InGaZnO4 in a low-density amorphous state at 4.75 g/cm³, Ga atom (bonded to 4 O; 3.10 Å from the defect) at interstitial H (charge -1; as a hydroxyl; nearest metals Zn at 2.4 Å, In at 2.5 Å, Zn at 2.5 Å, Zn at 2.9 Å and Ga at 3.1 Å) by DFT-r2SCAN (remark: not checked against measurements; a learned potential made the glass; metals trap two of the electrons, and in HSE06 such forms are almost never as stable as charge +1; without the cell's charged background, about 0.2 eV higher per unit of positive charge; with the core hole its sign may differ) -> initial-state Ga 1s binding-energy shift (relative to its element's mean in the defect-free film) -0.22 eV, initial-state Ga 1s binding-energy shift (relative to the same atom without the defect) 0.02 eV
Ga2O3 in the amorphous phase, Ga atom (neighbours O at 1.87, 1.87 and 1.92 Å; H at 1.56 Å; nearest metal Ga at 2.85 Å; 1.56 Å from the defect) at an O vacancy holding one H (charge -1; as H on metal; the missing O was bonded to 3 Ga; nearest metals Ga at 1.5 Å, Ga at 1.7 Å, Ga at 2.2 Å, Ga at 2.9 Å and Ga at 3.4 Å) by DFT-r2SCAN (remark: not checked against measurements; a learned potential made the glass; metals trap two of the electrons, and in HSE06 such forms are almost never as stable as charge +1; includes a lasting rearrangement of the glass; without the cell's charged background, about 0.2 eV higher per unit of positive charge; with the core hole its sign may differ) -> initial-state Ga 1s binding-energy shift (relative to its element's mean in the defect-free film) -0.19 eV, initial-state Ga 1s binding-energy shift (relative to the same atom without the defect) -0.08 eV
In-Ga-Zn oxide (amorphous, 1:3:2 metal atomic ratio), Ga atom (bonded to 4 O; 3.19 Å from the defect) at an O vacancy (charge 0; the missing O was bonded to 1 In and 3 Ga; nearest metals Ga at 1.4 Å, Ga at 1.5 Å, Ga at 2.4 Å, In at 2.4 Å and Ga at 3.2 Å) by DFT-r2SCAN (remark: not checked against measurements; a learned potential made the glass; with the core hole its sign may differ) -> initial-state Ga 1s binding-energy shift (relative to its element's mean in the defect-free film) 0.35 eV, initial-state Ga 1s binding-energy shift (relative to the same atom without the defect) 0.03 eV
In-Ga-Zn oxide (amorphous, 2:1:1 metal atomic ratio), Ga atom (bonded to 4 O; 3.21 Å from the defect) at interstitial H (charge +1; as a hydroxyl; nearest metals In at 2.6 Å, In at 2.7 Å, In at 2.7 Å, Zn at 2.8 Å and Ga at 3.2 Å) by DFT-r2SCAN (remark: not checked against measurements; a learned potential made the glass; without the cell's charged background, about 0.2 eV higher per unit of positive charge; with the core hole its sign may differ) -> initial-state Ga 1s binding-energy shift (relative to its element's mean in the defect-free film) 0.01 eV, initial-state Ga 1s binding-energy shift (relative to the same atom without the defect) 0.15 eV
amorphous gallium zinc oxide with an atomic Ga:Zn ratio of 1:1, Ga atom (bonded to 4 O; 3.77 Å from the defect) at an O vacancy holding two H (charge 0; as two H on metals; the missing O was bonded to 2 Ga and 2 Zn; nearest metals Ga at 1.9 Å, Zn at 2.3 Å, Zn at 2.7 Å, Zn at 3.0 Å and Ga at 3.0 Å) by DFT-r2SCAN (remark: not checked against measurements; a learned potential made the glass; with the core hole its sign may differ) -> initial-state Ga 1s binding-energy shift (relative to its element's mean in the defect-free film) 0.58 eV, initial-state Ga 1s binding-energy shift (relative to the same atom without the defect) 0.01 eV
amorphous In-Ga-Zn oxide (In:Ga:Zn = 1:4:1), Ga atom (bonded to 6 O; to 5 O without the defect; 3.71 Å from the defect) at an O vacancy (charge +2; the missing O was bonded to 1 In and 2 Ga; nearest metals Ga at 2.1 Å, Ga at 2.3 Å, Ga at 2.5 Å, In at 2.9 Å and Ga at 2.9 Å) by DFT-r2SCAN (remark: not checked against measurements; a learned potential made the glass; without the cell's charged background, about 0.2 eV higher per unit of positive charge; with the core hole its sign may differ) -> initial-state Ga 1s binding-energy shift (relative to its element's mean in the defect-free film) 0.18 eV, initial-state Ga 1s binding-energy shift (relative to the same atom without the defect) 0.14 eV
amorphous gallium zinc oxide with an atomic Ga:Zn ratio of 1:2, Ga atom (neighbours O at 1.79, 1.83, 1.92 and 1.93 Å; nearest metal Zn at 2.93 Å; 2.41 Å from the defect) at interstitial H (charge +1; as a hydroxyl; nearest metals Ga at 2.4 Å, Zn at 2.5 Å, Zn at 2.6 Å, Ga at 2.8 Å and Zn at 3.1 Å) by DFT-r2SCAN (remark: not checked against measurements; a learned potential made the glass; without the cell's charged background, about 0.2 eV higher per unit of positive charge; with the core hole its sign may differ) -> initial-state Ga 1s binding-energy shift (relative to its element's mean in the defect-free film) 0.40 eV, initial-state Ga 1s binding-energy shift (relative to the same atom without the defect) 0.66 eV
amorphous indium gallium oxide with an atomic In:Ga ratio of 1:1, Ga atom (bonded to 4 O; 3.17 Å from the defect) at interstitial H (charge -1; as H on metal; nearest metals In at 1.8 Å, Ga at 2.3 Å, Ga at 2.9 Å, In at 3.0 Å and Ga at 3.2 Å) by DFT-r2SCAN (remark: not checked against measurements; a learned potential made the glass; usually not the lowest form at this charge; without the cell's charged background, about 0.2 eV higher per unit of positive charge; with the core hole its sign may differ) -> initial-state Ga 1s binding-energy shift (relative to its element's mean in the defect-free film) -0.35 eV, initial-state Ga 1s binding-energy shift (relative to the same atom without the defect) -0.11 eV